DFT results

non-crystalline As0.3S0.7 | r2SCAN (remark: a learned potential made the glass) | static dielectric constant: 7.622
non-crystalline HfO2-Nb2O5-La2O3-TiO2 (16.9 mol% TiO2, 12 mol% Nb2O5 and 8.4 mol% La2O3, balance HfO2) | r2SCAN (remark: a learned potential made the glass) | static dielectric constant: 20.859
amorphous Ge16Sb16Se68 | r2SCAN (remark: a learned potential made the glass) | static dielectric constant: 12.846
non-crystalline Te55Ga27Sb10Ge8 | r2SCAN (remark: a learned potential made the glass) | static dielectric constant: 21.464
non-crystalline Zn0.52In0.48O1.24 | r2SCAN (remark: a learned potential made the glass) | static dielectric constant: 14.860
non-crystalline ZnO-Al2O3-SnO2 (23.5 mol% Al2O3 and 17.3 mol% SnO2, balance ZnO) | r2SCAN (remark: a learned potential made the glass) | static dielectric constant: 12.070
non-crystalline Sb46Te39Se15 | r2SCAN (remark: a learned potential made the glass) | static dielectric constant: 39.259
amorphous Al52Mg24Zr24 oxide | r2SCAN (remark: a learned potential made the glass) | static dielectric constant: 13.805
non-crystalline ZnO-SnO2-In2O3-Ga2O3 (29.7 mol% SnO2, 6.6 mol% In2O3 and 3.3 mol% Ga2O3, balance ZnO) | r2SCAN (remark: a learned potential made the glass) | static dielectric constant: 14.618
non-crystalline Se82Ge18 | r2SCAN (remark: a learned potential made the glass) | static dielectric constant: 7.647
non-crystalline ZrO2-Ta2O5-HfO2-TiO2 (22.5 mol% HfO2, 22.5 mol% TiO2 and 12.4 mol% Ta2O5, balance ZrO2) | r2SCAN (remark: a learned potential made the glass) | static dielectric constant: 21.790
non-crystalline SrO-doped SiO2 (5 mol% SrO) | r2SCAN (remark: a learned potential made the glass) | static dielectric constant: 4.305
non-crystalline Se54Si46 | r2SCAN (remark: a learned potential made the glass) | static dielectric constant: 7.503
non-crystalline As39Te32Si29 | r2SCAN (remark: a learned potential made the glass) | static dielectric constant: 12.849
non-crystalline Se72Ge28 | r2SCAN (remark: a learned potential made the glass) | static dielectric constant: 8.101
non-crystalline Se39Te31As30 | r2SCAN (remark: a learned potential made the glass) | static dielectric constant: 19.459
non-crystalline ZrO2-Al2O3-La2O3 (24.5 mol% Al2O3 and 7.9 mol% La2O3, balance ZrO2) | r2SCAN (remark: a learned potential made the glass) | static dielectric constant: 17.765
non-crystalline Si0.82C0.13H0.05 (mass density 2.336 g cm⁻³) | r2SCAN (remark: a learned potential made the glass) | static dielectric constant: 15.728
amorphous Zr39Hf37La24 oxynitride with 29% N | r2SCAN (remark: a learned potential made the glass) | static dielectric constant: 28.164
non-crystalline Ga2O3-In2O3-SnO2-HfO2 (20.4 mol% Ga2O3, 20.4 mol% In2O3 and 19.7 mol% HfO2, balance SnO2) | r2SCAN (remark: a learned potential made the glass) | static dielectric constant: 14.120
non-crystalline Si37As33Se30 | r2SCAN (remark: a learned potential made the glass) | static dielectric constant: 10.212
non-crystalline Hf0.8Al0.15Zr0.05O1.24N0.46 | r2SCAN (remark: a learned potential made the glass) | static dielectric constant: 21.773
amorphous As17Se83 | r2SCAN (remark: a learned potential made the glass) | static dielectric constant: 9.648
non-crystalline In2O3-SnO2-SiO2 (32.5 mol% In2O3 and 30.5 mol% SiO2, balance SnO2) | r2SCAN (remark: a learned potential made the glass) | static dielectric constant: 13.414